## BaSi6 (Im-3m)
DFT-r2SCAN results
interband ε2 (3 eV): 33
interband ε2 (5 eV): 9.7

## Ga<sub>2</sub>NiYb (Cmcm)
DFT-r2SCAN results
interband ε2 (3 eV): 13
interband ε2 (5 eV): 7.3

## BiAlMg<sub>6</sub> (Amm2)
DFT-r2SCAN results
interband ε2 (0.5 eV): 145
interband ε2 (0.75 eV): 99
interband ε2 (1 eV): 73
interband ε2 (1.25 eV): 57
interband ε2 (1.5 eV): 40
interband ε2 (2 eV): 25

## Sn<sub>2</sub>InRh<sub>3</sub>Y<sub>3</sub> (Amm2)
DFT-r2SCAN results
interband ε2 (0.5 eV): 44
interband ε2 (0.75 eV): 33
interband ε2 (1 eV): 31
interband ε2 (1.25 eV): 21
interband ε2 (1.5 eV): 20
interband ε2 (2 eV): 16

## LiNi6Si6 (P6/mmm)
DFT-r2SCAN results
interband ε2 (0.5 eV): 69
interband ε2 (0.75 eV): 42
interband ε2 (1 eV): 28
interband ε2 (1.25 eV): 20
interband ε2 (1.5 eV): 21
interband ε2 (2 eV): 14

## PtNb<sub>2</sub>Ti (Ama2)
DFT-r2SCAN results
interband ε2 (3 eV): 15
interband ε2 (5 eV): 13

## Mo<sub>2</sub>Ho<sub>2</sub>C<sub>3</sub> (C2/m)
DFT-r2SCAN results
interband ε2 (0.5 eV): 49
interband ε2 (0.75 eV): 37
interband ε2 (1 eV): 35
interband ε2 (1.25 eV): 30
interband ε2 (1.5 eV): 22
interband ε2 (2 eV): 14

## CuTiAs<sub>2</sub> (P4/nmm)
DFT-r2SCAN results
interband ε2 (0.5 eV): 23
interband ε2 (0.75 eV): 32
interband ε2 (1 eV): 38
interband ε2 (1.25 eV): 33
interband ε2 (1.5 eV): 34
interband ε2 (2 eV): 24

## Ga<sub>4</sub>Pt<sub>4</sub>Rh<sub>5</sub> (I4/m)
DFT-r2SCAN results
interband ε2 (0.5 eV): 91
interband ε2 (0.75 eV): 74
interband ε2 (1 eV): 56
interband ε2 (1.25 eV): 41
interband ε2 (1.5 eV): 35
interband ε2 (2 eV): 24

## Rh<sub>6</sub>Sr<sub>2</sub>As<sub>5</sub> (I4/mmm)
DFT-r2SCAN results
interband ε2 (0.5 eV): 51
interband ε2 (0.75 eV): 24
interband ε2 (1 eV): 23
interband ε2 (1.25 eV): 22
interband ε2 (1.5 eV): 25
interband ε2 (2 eV): 16

## Ir<sub>2</sub>RhCo<sub>2</sub> (P-3m1)
DFT-r2SCAN results
interband ε2 (0.5 eV): 138
interband ε2 (0.75 eV): 106
interband ε2 (1 eV): 71
interband ε2 (1.25 eV): 69
interband ε2 (1.5 eV): 57
interband ε2 (2 eV): 31

## In<sub>3</sub>CuPt<sub>2</sub>Y<sub>3</sub> (P-62m)
DFT-r2SCAN results
interband ε2 (0.5 eV): 19
interband ε2 (0.75 eV): 17
interband ε2 (1 eV): 24
interband ε2 (1.25 eV): 37
interband ε2 (1.5 eV): 30
interband ε2 (2 eV): 18

## Zr4Ni3As8 (P-4m2)
DFT-r2SCAN results
interband ε2 (0.5 eV): 73
interband ε2 (0.75 eV): 50
interband ε2 (1 eV): 43
interband ε2 (1.25 eV): 38
interband ε2 (1.5 eV): 30
interband ε2 (2 eV): 21

## CaRhPd2Ga4 (R-3m)
DFT-r2SCAN results
interband ε2 (3 eV): 9.1
interband ε2 (5 eV): 7.0

## Zn<sub>6</sub>AgRh (Pmm2)
DFT-r2SCAN results
interband ε2 (3 eV): 18
interband ε2 (5 eV): 6.3

## Zr5Sn3Si (P63/mcm)
DFT-r2SCAN results
interband ε2 (0.5 eV): 44
interband ε2 (0.75 eV): 27
interband ε2 (1 eV): 24
interband ε2 (1.25 eV): 18
interband ε2 (1.5 eV): 22
interband ε2 (2 eV): 23

## Ba2MgAg2 (P4/mbm)
DFT-r2SCAN results
interband ε2 (0.5 eV): 71
interband ε2 (0.75 eV): 43
interband ε2 (1 eV): 23
interband ε2 (1.25 eV): 21
interband ε2 (1.5 eV): 17
interband ε2 (2 eV): 7.5

## InNiSc<sub>3</sub> (P6<sub>3</sub>/mmc)
DFT-r2SCAN results
interband ε2 (3 eV): 14
interband ε2 (5 eV): 8.1

## LaSrB<sub>12</sub> (P4/mmm)
DFT-r2SCAN results
interband ε2 (3 eV): 5.6
interband ε2 (5 eV): 8.4

## GaSnBiTe (R3m)
r2SCAN+rVV10 results
interband ε2 (0.5 eV): 1.6
interband ε2 (0.75 eV): 2.0
interband ε2 (1 eV): 1.9
interband ε2 (1.25 eV): 1.7
interband ε2 (1.5 eV): 2.7
interband ε2 (2 eV): 11

## CuMg<sub>3</sub>Sr (Pm-3m)
DFT-r2SCAN results
interband ε2 (0.5 eV): 19
interband ε2 (0.75 eV): 12
interband ε2 (1 eV): 15
interband ε2 (1.25 eV): 25
interband ε2 (1.5 eV): 23
interband ε2 (2 eV): 22

## Ir<sub>3</sub>LaGe<sub>2</sub> (P6/mmm)
DFT-r2SCAN results
interband ε2 (0.5 eV): 26
interband ε2 (0.75 eV): 40
interband ε2 (1 eV): 19
interband ε2 (1.25 eV): 15
interband ε2 (1.5 eV): 20
interband ε2 (2 eV): 17

## TaInI<sub>6</sub> (C2/m)
r2SCAN+rVV10 results
interband ε2 (0.5 eV): 19
interband ε2 (0.75 eV): 5.0
interband ε2 (1 eV): 1.3
interband ε2 (1.25 eV): 0.56
interband ε2 (1.5 eV): 0.56
interband ε2 (2 eV): 7.0

## Pd6AuGe (P4/mmm)
DFT-r2SCAN results
interband ε2 (0.5 eV): 104
interband ε2 (0.75 eV): 74
interband ε2 (1 eV): 39
interband ε2 (1.25 eV): 27
interband ε2 (1.5 eV): 23
interband ε2 (2 eV): 19

## Rh<sub>9</sub>Y<sub>2</sub>B<sub>6</sub> (P6/mmm)
DFT-r2SCAN results
interband ε2 (3 eV): 11
interband ε2 (5 eV): 9.2

## hcp Tm (P63/mmc)
DFT-r2SCAN results
interband ε2 (3 eV): 14
interband ε2 (5 eV): 3.1

## In<sub>2</sub>Pt<sub>2</sub>Sr (C2/m)
DFT-r2SCAN results
interband ε2 (0.5 eV): 69
interband ε2 (0.75 eV): 61
interband ε2 (1 eV): 37
interband ε2 (1.25 eV): 28
interband ε2 (1.5 eV): 20
interband ε2 (2 eV): 15

## Sc<sub>6</sub>P<sub>2</sub>Se<sub>3</sub>S (C2/m)
DFT-r2SCAN results
interband ε2 (3 eV): 5.7
interband ε2 (5 eV): 9.0

## ZnRhZr (P-62m)
DFT-r2SCAN results
interband ε2 (0.5 eV): 113
interband ε2 (0.75 eV): 48
interband ε2 (1 eV): 40
interband ε2 (1.25 eV): 25
interband ε2 (1.5 eV): 24
interband ε2 (2 eV): 17

## AlGa<sub>12</sub>In<sub>3</sub> (P4/mmm)
DFT-r2SCAN results
interband ε2 (3 eV): 6.0
interband ε2 (5 eV): 1.5

## SnMgSr<sub>2</sub> (Fm-3m)
DFT-r2SCAN results
interband ε2 (3 eV): 7.8
interband ε2 (5 eV): 5.3

## Cu<sub>2</sub>BaSb<sub>2</sub> (P4/nmm)
DFT-r2SCAN results
interband ε2 (3 eV): 15
interband ε2 (5 eV): 7.1